With r2SCAN+rVV10, we obtain for a free-standing (110) film of 8 cation layers cut from monoclinic (P21/c) ZrO2 (with 1 HCl taken up on each face per 39 Å² cell) (remark: not checked against measurements; sensitive to the arrangement of H; the k-mesh can miss a band edge) an electron affinity (from the bulk band edge, mean of both faces) of 4.00 eV.
Calculations on the Al + Ta system (two neutral atoms in free space) (pair energy minus the sum of the isolated-atom energies, lowest state found) with scalar-relativistic LDA (remark: not checked against measurements; lacks spin-orbit coupling, which matters here) yield an interaction energy (1.5 Å apart) of 12.01 eV, an interaction energy (1.6 Å apart) of 7.317 eV, an interaction energy (1.8 Å apart) of 1.712 eV, an interaction energy (2 Å apart) of -0.854 eV, an interaction energy (2.2 Å apart) of -1.940 eV and an interaction energy (2.4 Å apart) of -2.690 eV.
Calculations on the O atom (of those within 4 Å) whose 1s level changes most at an O vacancy (charge +2) in amorphous In-Ga-Zn oxide (In:Ga:Zn = 4:2:3) with HSE06 ΔSCF on r2SCAN geometries (remark: not checked against measurements; a learned potential made the glass; some sites aren't minima in HSE06; some sites include a lasting rearrangement of the glass) yield a scatter (1σ) of the core-level O 1s binding-energy shift (over 21 sites) of 0.59 eV.
Calculations on interstitial Fe in 4H-SiC (P63mc) (net spin 0 μB at charge +2 and 1 μB at charge +1, in a metastable form at charge +1) with HISS + one-dimensional multiphonon theory with HSE06 coupling (remark: a lower electronic state was found; from an extrapolated curve; other routes probably dominate; such values missed their lab check badly, and real capture can be far faster) yield a direct multiphonon capture cross-section at 300 K (electron capture at charge +2) of 4.5e-23 cm².
With transition-state theory on ωB97M-V//r2SCAN+rVV10, we obtain for aniline adsorbed on methylated a-SiO2 slab modeling SiOCH, bearing 2.8 Si-CH3 groups and 1.4 OH groups per nm² (supercell area of 1.45 nm²) (remark: not checked against measurements; one patch of a glass that a learned potential made; the slab may have a lower form) a Arrhenius activation energy of molecular desorption (250 °C) of 0.87 eV, a log10 of the rate constant of molecular desorption in s⁻¹ (150 °C) of 7.2, a log10 of the rate constant of molecular desorption in s⁻¹ (250 °C) of 9.2, a log10 of the rate constant of molecular desorption in s⁻¹ (350 °C) of 10.5 and a log10 of the rate constant of molecular desorption in s⁻¹ (450 °C) of 11.5.
Calculations on off-center F on Al's site in tetragonal titanium trialuminide (I4/mmm) (Al site, Wyckoff position 4d, Al3Ti-type (D0_22)) with LAK + defect scattering theory (remark: not checked against measurements) yield a residual resistivity in the dilute limit (averaged over directions) of 23.4 μΩ cm per at.%.
Calculations on an ordered alloy with Al on 1 of 16 Si sites in silicon (Fd-3m) (Si15Al (F-43m), uncharged cell, stretched in the [111] direction with all other strains free to relax) with r2SCAN meta-GGA yield a volume change (at 15% tensile strain) of 10.0 %, a volume change (at 17.5% tensile strain) of 12.2 %, a volume change (at 18.8% tensile strain) of 13.1 %, a volume change (at 20% tensile strain) of 14.1 %, a volume change (at 21.2% tensile strain) of 15.1 % and a volume change (at 22.5% tensile strain) of 16.3 %.
Calculations on the etch step *MoO + *O → MoO2(g) (the Mo is an adatom, and takes O from the terrace) on Mo(110) with its terrace covered by 8.0 O per nm² (cell area 1.12 nm²) with transition-state theory on RPBE//r2SCAN+rVV10 (remark: not checked against measurements; the products lie above the transition state) yield a log10 of the rate constant of crossing the barrier in s⁻¹ (from the start of the path, 25 °C) of 4.3, a log10 of the rate constant of crossing the barrier in s⁻¹ (from the start of the path, 250 °C) of 8.2 and a log10 of the rate constant of crossing the barrier in s⁻¹ (from the start of the path, 600 °C) of 10.3.
Calculations on niobium at the silicon position in beta-silicon nitride (net magnetization 2 μB (q = -1), 1 μB (q = -2)) with r2SCAN meta-GGA yield a mass-weighted displacement ΔQ between the charge states (-1/-2) of 2.21 amu^½ Å and a largest displacement of an atom between the charge states (-1/-2) of 0.18 Å.
Calculations on the Σ5 (430)/(100)[001] asymmetric tilt grain boundary in rock-salt MgO with GGA-PBEsol (remark: from thin grains and few k-points, so it can be tenths of an eV off) yield a highest occupied level relative to the bulk valence band maximum of -0.01 eV and a lowest empty level relative to the bulk conduction band minimum of -1.11 eV.
With LAK on r2SCAN geometries, we obtain for a Ga atom (neighbours O at 1.82, 1.89, 1.95, 2.04 and 2.04 Å; nearest metal Ga at 3.11 Å; 2.0 Å from the defect) at an O vacancy (charge +2; the missing O was bonded to 3 Ga; nearest metals Ga at 1.7 Å, Ga at 2.0 Å, Ga at 2.0 Å, Ga at 3.0 Å and Ga at 3.5 Å) in Ga2O3 with an amorphous structure (remark: such values missed their lab check; a learned potential made the glass; includes a lasting rearrangement of the glass; the sign means little, as η is near 1) a quadrupole coupling C_Q of ⁷¹Ga of -9.6 MHz and a field-gradient asymmetry η of 0.97.
Calculations on gaseous MoCl(CO)2 (name: dicarbonylchloromolybdenum) with ωB97X-D3(BJ) (remark: a ground state's spin is unsure) yield a Mo-Cl distance of 2.311 Å, a Mo-C distance (center to ligand) of 1.997 Å, a C-Mo-C angle of 83 degrees, a smallest C-Mo-Cl angle of 137 degrees and a largest C-Mo-Cl angle of 140 degrees.
Calculations on the reaction O-H* + Ru(tmm)(CO)3 → O-Ru(CO)3(tmm·H)* (Ru(tmm)(CO)3 = tricarbonyl(trimethylenemethane)ruthenium) at a full inhibitor layer of 3-hexyne (bound by hexyne + H* → C6H11*; 2.7 per nm²), less one molecule per cell, on a-MoO3 with 4.1 OH/nm² (Mo native oxide model) (at a gas pressure of 10 Pa, in a 1.46 nm² simulation cell) with transition-state theory on r2SCAN+rVV10 (remark: not checked against measurements; a surface atom is drawn up, over an unknown barrier; an unconfirmed saddle; one patch of a glass that a learned potential made; the product can fall back, so it assumes a further step that takes 1 s; with estimated vibrations) yield a log10 of the net rate per site in s⁻¹, ignoring competing reactions (150 °C) of -12.2, a log10 of the net rate per site in s⁻¹, ignoring competing reactions (250 °C) of -11.3 and a log10 of the net rate per site in s⁻¹, ignoring competing reactions (350 °C) of -11.6.
With r2SCAN + T-matrix and Boltzmann transport, we obtain for zinc at the germanium position in zincblende GeSi (modeled as ordered, q = -2 defects at 1E20/cm³, no phonon scattering by electrons or holes) (remark: this method missed its lab check on dopants that give free carriers; the real, disordered material conducts heat much less well) a mean phonon-defect scattering rate from the force-constant change alone (0.5 THz) of 0.0053 ns⁻¹, a mean phonon-defect scattering rate from the force-constant change alone (1 THz) of 0.085 ns⁻¹, a mean phonon-defect scattering rate from the force-constant change alone (1.5 THz) of 0.48 ns⁻¹, a mean phonon-defect scattering rate from the force-constant change alone (2 THz) of 2.5 ns⁻¹, a mean phonon-defect scattering rate from the force-constant change alone (3 THz) of 46 ns⁻¹ and a mean phonon-defect scattering rate from the force-constant change alone (4 THz) of 34 ns⁻¹.
With rev-vdW-DF2, we obtain for the orthorhombic titanium monosilicide (100) surface (Pnma) (outer planes as cut: Si/Si/Ti/Ti at depths of 0.0/0.6/1.4/2.4 Å, axes: 6.5 × 3.6 × 5.0 Å) (remark: not checked against measurements) a work function of 5.07 eV.
Calculations on Pca21-phase Hf0.5Zr0.5O2 with scandium on 6.25% of its cation sites, 1.56% of its O sites vacant to compensate and a further 1.56% vacant without compensation (zero stress, single Hf15Zr15Sc2O62 SQS, homogeneous polarization switching via the tetragonal phase) with r2SCAN+rVV10 yield a volume per cation site (at the transition state) of 33.43 Å³ and a calculated band gap (at the transition state) of 1.56 eV.